{"formula": "alpha-quartz SiO2", "sg": "P3221", "case": "Ga on Si's site, charge +1, spin 1, about C1 symmetry, nucleus: Ga with 4 O at 1.74 to 1.93 Å, part of the defect, 1.89 Å from the atom with the most spin", "xc": "PBEsol on HSE06 geometries", "remark": "HSE06, which gave the structure, may spread the hole too far", "CQ(⁶⁹Ga) [MHz]": -44.7, "atomic spin population (Voronoi partitioning) [electrons]": -0.009}
{"formula": "acac* + NH3* → Hacac* + NH2* on Ru(10-11)", "case": "Hacac: acetylacetone (enol), acac: acetylacetonate", "xc": "r²SCAN+rVV10//rev-vdW-DF2", "remark": "not checked against measurements", "reaction energy with each species adsorbed separately [eV]": 0.46}
{"formula": "Si vacancy on Si-terminated fluorite NiSi2(111)", "case": "unreconstructed surface, lowest-energy termination", "xc": "RPBE", "remark": "not checked against measurements; which defect holds an off-stoichiometry is unsure; this ideal face wouldn't be stable in equilibrium", "effective formation energy at 300 °C relative to the stoichiometric bulk crystal [eV]": 0.60}
{"formula": "bcc Mo", "case": "diffusion of Mo-site Cr via Mo vacancies, path: the lowest for long-range travel", "xc": "RPBE", "migration barrier Em [eV]": 1.19}
{"formula": "orthorhombic ZrSi", "sg": "Cmcm", "case": "0.2 at.% Zr-rich", "xc": "RPBE + transition-state theory with r²SCAN vibrations", "remark": "the same calculation in r2SCAN missed its lab check on diffusion in compounds; a lower path may exist", "local Arrhenius slope at 300 °C, as an activation energy, of the net-transport (not tracer) diffusivity of Zr in the b direction [eV]": 4.13, "log₁₀ of the b-axis Zr diffusivity for net mass transport (not the tracer diffusivity) in cm²/s at 100 °C": -58.6, "log₁₀ of the b-axis Zr diffusivity for net mass transport (not the tracer diffusivity) in cm²/s at 300 °C": -39.0, "log₁₀ of the b-axis Zr diffusivity for net mass transport (not the tracer diffusivity) in cm²/s at 400 °C": -33.7}
{"formula": "GaEt3 adsorbed on bare Si0.5Ge0.5(100), with buckled dimers (p(2×2))", "case": "coverage 0.82 per nm², reacted: split into GaC4H10 (on Ge) and C2H5 (on Si), 1 Ga-C bond opened", "xc": "ωB97M-V//r²SCAN+rVV10", "remark": "the same calculation in r2SCAN+rVV10 missed its lab check; one random arrangement of the alloy; other products may be lower", "adsorption energy with surface reaction, referenced to the gas-phase molecule (exothermic negative) [eV]": -3.08}
{"formula": "the gas-phase reaction NbCl5(SMe2) → NbCl5 + Me2S", "xc": "a collision-limit estimate on ωB97M-V//PBE0-D3(BJ)", "remark": "not checked against measurements", "common logarithm of an upper bound on the high-pressure-limit rate constant in s⁻¹ at 200 °C": 9.0, "common logarithm of an upper bound on the high-pressure-limit rate constant in s⁻¹ at 300 °C": 10.6, "common logarithm of an upper bound on the high-pressure-limit rate constant in s⁻¹ at 400 °C": 11.7}
{"formula": "t-phase Hf0.5Zr0.5O2 (P42/nmc) with 9.38% Ni (cation-site basis) and 4.69% compensating O vacancies (O-site basis)", "case": "relaxed lattice parameters and positions (zero stress), one Zr15Hf14Ni3O61 SQS, no configurational averaging", "xc": "HSE06", "remark": "not checked against measurements; the tetragonal cell is distorted, and is tetragonal only on average", "calculated band-gap energy (counting any defect levels) [eV]": 4.74}
{"formula": "ZrO2 in the tetragonal P42/nmc phase with 6.25% strontium and 6.25% molybdenum substitution on the cation sublattice", "case": "relaxed lattice parameters and positions (zero stress), one Zr28Sr2Mo2O64 SQS, no configurational averaging", "xc": "HSE06", "remark": "not checked against measurements", "average high-frequency dielectric constant ε∞": 4.69}
{"formula": "clean Si(001)-2x1, rebonded SB-stepped", "case": "reaction PH3(g) → PH2* + H* (dissociative adsorption) at the two atoms of the upper terrace's last dimer (bare Si and bare Si), 4.73 nm² surface cell", "xc": "transition-state theory on r²SCAN+rVV10", "remark": "this method missed its lab check on barriers; a bare dimer is flat rather than buckled in some state; the steps were kept buckled, though a level form with spins is lower in some methods", "log10 r (r in s⁻¹ per free site), from the gas phase at 1 Torr and 600 °C": 4.5, "log10 r (r in s⁻¹ per free site), from the gas phase at 1 Torr and 800 °C": 4.2, "log10 r (r in s⁻¹ per free site), from the gas phase at 1 Torr and 1000 °C": 4.0, "log10 of the surface reaction rate constant in s⁻¹, starting from the adsorbed state, at 400 °C": 6.5, "log10 of the surface reaction rate constant in s⁻¹, starting from the adsorbed state, at 600 °C": 7.8, "log10 of the surface reaction rate constant in s⁻¹, starting from the adsorbed state, at 800 °C": 8.7}
{"formula": "an O vacancy in amorphous In-Zn oxide (In:Zn = 1:5)", "case": "mean over sites", "xc": "HSE06 (relaxed in HSE06)", "remark": "a learned potential made the glass; not checked against measurements; the RPA puts such levels lower in energy; some of its traps are shallow in r2SCAN, and may ionise in a larger cell", "transition level (0/+2) below Ec [eV]": -0.38, "+2/0 defect level depth below the conduction band edge (positive = below EC), after any hop to a lower-energy site in each charge state [eV]": -0.46, "+2/0 transition level below the conduction band, with both charges kept at one site [eV]": -0.16}
{"formula": "aqueous cleavage of the Al-N bond of [Al(OH)3-NH2]⁻ (a cluster model of AlN in an alkali) by F⁻", "case": "microsolvated by 3 extra waters, 1 mol/L etchant, metal binds the entering ligand first", "xc": "ωB97M-V/SMD//B3LYP-D4", "remark": "this method missed its lab check; continuum solvation is poor at so high a charge; the metal has fewer neighbors than in many solids, so may react far more easily than its film; the metal may hold too few waters; ωB97M-V's barriers on metals are below measured ones", "Gibbs energy of activation at 25 °C taken as the largest increase from the reactants or any preceding minimum [kJ mol⁻¹]": 38.7, "log₁₀(k_TST/s⁻¹) per bond (25 °C, [etchant] = 1 M)": 6.0}
{"formula": "amorphous InGaZnO4 of low density (4.75 g/cm³)", "case": "O atom (bonded to 2 In and 1 Ga; 3.01 Å from the defect) at an O vacancy holding one H (charge +1; as H on metal; the missing O was bonded to 3 In; nearest metals In at 2.2 Å, In at 2.2 Å, In at 3.0 Å, Zn at 3.2 Å and In at 3.7 Å)", "xc": "HSE06 on r²SCAN geometries", "remark": "such values missed their lab check; a learned potential made the glass", "C_Q(¹⁷O) [MHz]": 5.21}
{"formula": "amorphous In2O3", "case": "In atom (neighbours O at 2.08, 2.16, 2.17, 2.21 and 2.26 Å; H at 1.98 Å; nearest metal In at 3.30 Å; 1.98 Å from the defect) at an O vacancy holding one H (charge +1; as H on metal; the missing O was bonded to 3 In; nearest metals In at 2.0 Å, In at 2.2 Å, In at 2.5 Å, In at 3.2 Å and In at 3.7 Å)", "xc": "HSE06 ΔSCF on r²SCAN geometries", "remark": "not checked against measurements; a learned potential made the glass; without the cell's charged background, about 0.2 eV higher per unit of positive charge", "In 3d binding energy relative to the average for indium in the defect-free film [eV]": -0.18}
{"formula": "a free-standing (101) film of 5 cation layers cut from tetragonal (P42/nmc) HfO2", "case": "indexed on a 3.6 × 3.6 × 5.2 Å cell, with 1 × (O replaced by 2 Cl) on each face per 45 Å² cell", "xc": "one-shot HSE06 on r²SCAN+rVV10 orbitals and geometries", "remark": "this method missed its lab check; the k-mesh can miss a band edge", "IE from the bulk valence band edge (two-face mean) [eV]": 9.40}
{"formula": "gaseous P(vinyl)2", "case": "name: divinylphosphorus", "xc": "ωB97X-D3(BJ)", "stockholder (Hirshfeld) charge on P [e]": 0.10, "Hirshfeld charge on each vinyl ligand [e]": -0.05, "unpaired spin population on phosphorus from Hirshfeld analysis": 0.58, "Hirshfeld spin population on each vinyl ligand": 0.21}
{"formula": "amorphous In-Ga-Zn oxide (In:Ga:Zn = 1:3:6)", "case": "O atom (bonded to 1 Ga and 2 Zn; to 1 Ga and 3 Zn without the defect; 2.89 Å from the defect) at interstitial H (charge -1; as a hydroxyl; nearest metals Zn at 2.3 Å, Zn at 2.4 Å, Ga at 2.4 Å, Zn at 2.7 Å and Zn at 2.9 Å)", "xc": "LAK on r²SCAN geometries", "remark": "such values missed their lab check; a learned potential made the glass; metals trap two of the electrons, and in HSE06 such forms are almost never as stable as charge +1; the sign means little, as η is near 1", "C_Q(¹⁷O) [MHz]": -3.12}
{"formula": "periodic stack of TiO2 and SnO2 (110) layers sharing one rutile lattice", "case": "alternating 3 and 1 cation planes, zero stress", "xc": "LDA", "remark": "not checked against measurements; the rutile cell can't hold a distortion that may lower it", "total energy referenced to 0.75 rutile-phase TiO2 plus 0.25 rutile-phase SnO2 [meV per formula unit]": 91.6}
{"formula": "orthorhombic NiSi", "sg": "Pnma", "case": "suspended 1.07 nm diameter [001]-oriented nanowire, 42 atoms per unit cell, composition Ni21Si21", "xc": "r2SCAN", "remark": "partly reconstructed from the ideal cut", "N(EF) [states/(eV atom)]": 0.434}
{"formula": "tetragonal HfO2 (P42/nmc) with Si on 6.25% of cation sites in a layer-by-layer filling of adjacent cation planes normal to the polar phase's b axis", "case": "no external stress, supercell composition Hf30Si2O64", "xc": "LDA", "remark": "not checked against measurements", "average high-frequency dielectric constant ε∞": 5.12}
{"formula": "trigonal Pt2Al3", "sg": "P-3m1", "case": "point defect v(Pt)", "xc": "r2SCAN", "remark": "this method missed its lab check on diffusion in compounds", "effective E_f of the defect in stoichiometric material at 300 °C [eV]": 1.63}
{"formula": "amorphous Ga-Zn oxide (Ga:Zn = 1:1)", "case": "Ga atom (bonded to 4 O; 3.71 Å from the defect) at an O vacancy holding two H (charge +2; as one H on metal and a hydroxyl; the missing O was bonded to 2 Ga and 2 Zn; nearest metals Ga at 1.8 Å, Zn at 2.6 Å, Zn at 2.9 Å, Ga at 3.0 Å and Zn at 3.1 Å)", "xc": "LAK on r²SCAN geometries", "remark": "such values missed their lab check; a learned potential made the glass; the sign means little, as η is near 1", "gallium-71 quadrupolar coupling C_Q [MHz]": 11.5}
{"formula": "free pair of neutral fluorine and mercury atoms", "case": "lowest-energy state found, μ > 0 for Hg(δ+) polarity", "xc": "scalar-relativistic r²SCAN", "dipole moment at R = 1.2 Å [D]": -3.71, "dipole moment at R = 1.3 Å [D]": -2.26, "dipole moment at R = 1.4 Å [D]": -1.15, "dipole moment at R = 1.5 Å [D]": -0.25, "dipole moment at R = 1.6 Å [D]": 0.51, "dipole moment at R = 1.8 Å [D]": 1.78}
{"formula": "gas-phase dissociation ZrCpCl2⁺ → ZrCpCl + Cl⁺", "xc": "ωB97M-V//ωB97X-D3(BJ)", "remark": "not checked against measurements", "E_diss at 0 K [eV]": 11.25}
{"formula": "precursor complex for gas-phase conversion of HfCl4 and SiH3OH into Hf(OSiH3)Cl3 and HCl", "case": "singlet; second reactant: a molecular model of a lone silanol, in its smallest model; surface modeled: silica", "xc": "PBE0-D3(BJ)//ωB97X-D3(BJ)", "remark": "not checked against measurements", "relative enthalpy at 298 K (vs. separated reactants) [kJ mol⁻¹]": -63.4}
{"formula": "bare TiN(100)", "case": "reaction [C4H7O]* + Ru(tmm)(CO)3 → [C4H7O]Ru(tmm)(CO)2* + CO (Ru(tmm)(CO)3 = tricarbonyl(trimethylenemethane)ruthenium) at a full inhibitor layer of butanal (bound by butanal → C4H7O* + ½ H2; 5.6 per nm²), 1.78 nm² cell", "xc": "optB88-vdW//r²SCAN+rVV10", "remark": "not checked against measurements; the separated products may be too high", "overall reaction energy, separated reactants to separated products [eV]": 2.11}
{"formula": "single hydrogen atom at an oxygen vacancy site in amorphous In-Ga-Zn oxide, cation ratio In:Ga:Zn = 1:1:2", "case": "site-averaged, EF at the CBM, relative to ½O2 and ½H2", "xc": "r2SCAN", "remark": "a learned potential made the glass; not checked against measurements; some of its traps are shallow in r2SCAN, and may ionise in a larger cell", "energy required to form the defect in charge state -1 [eV]": 4.64}
{"formula": "AlMe3 adsorbed on hydroxylated α-Al2O3(1-102), with 4.1 terminal OH and 4.1 bridging OH per nm²", "case": "coverage 0.82 per nm², reacted: split into AlC2H6 (on Al and O) and CH3 (on Al), 1 Al-C bond opened", "xc": "RPBE-D3//r²SCAN+rVV10", "remark": "not checked against measurements; counts from the monomer, though the vapour can be largely dimers; other products may be lower", "adsorption energy with surface reaction, referenced to the gas-phase molecule (exothermic negative) [eV]": -1.94}
{"formula": "gas-phase DEA reaction CF3CH=CF2 + e⁻ → CF2CHCF2 + F⁻", "case": "parent molecule: 1,1,3,3,3-pentafluoropropene", "xc": "CCSD(T)//ωB97X-D3(BJ)", "remark": "not checked against measurements", "thermochemical threshold at 0 K [eV]": 1.76}
{"formula": "W (110), bare", "case": "HfCl4 adsorbed on a full inhibitor layer of benzotriazole (bound by benzotriazole → C6H5N3*; 2.0 per nm²), 1.48 nm² slab cell, gas phase at 10 Pa", "xc": "transition-state theory on optB88-vdW//r²SCAN+rVV10", "remark": "not checked against measurements; with estimated vibrations", "log10 of the fractional coverage of physisorbed or chemisorbed intact molecules in equilibrium with the gas at 250 °C, not counting reactions": -1.5}
{"formula": "gas-phase reaction Cu(acac)2 → Cu(CH3C(O)CHCO)(acac) + CH3", "case": "acac: acetylacetonate", "xc": "ωB97M-V//PBE0-D3(BJ) in PySCF", "remark": "not checked against measurements", "enthalpy of reaction at 298 K [kJ mol⁻¹]": 320.2}
{"formula": "β-Si3N4(10-10) with 4.5 NH2 and 4.5 NH per nm²", "case": "surface N atom (bonded to 2 H and Si, and to Hf of the adsorbate; donating an H bond to Cl, donating an H bond to N; level with the adsorbate-free surface's top heavy atom; one of 2 alike) beside intact adsorbed HfCl4, coverage 0.76 per nm²", "xc": "r²SCAN ΔSCF on r²SCAN+rVV10 geometries", "remark": "its lab check passed, but had no case like this", "N 1s binding energy (referenced to the vacuum level of the adsorbate-free surface, calibrated to one measured line) [eV]": 402.73, "N 1s BE shift from the substrate signal [eV]": 1.38, "initial-state part of BE(N 1s) − BE(substrate N 1s) [eV]": 0.79, "N 1s XPS shift due to final-state effects, measured from the substrate's own peak [eV]": 0.59}